Computed values

At the BEEF-vdW level, TiV₇O₁₆ (P1) (remark: doubtful: it includes the strain energy of another functional's geometry) shows a mixing enthalpy with respect to Pbca TiO₂ and Pbca VO₂ of 7.558 meV/atom. At the WC level, Ti₅V₃O₁₆ (P1) (remark: doubtful: it includes the strain energy of another functional's geometry) shows a mixing enthalpy with respect to Pbca TiO₂ and Pbca VO₂ of 20.25 meV/atom.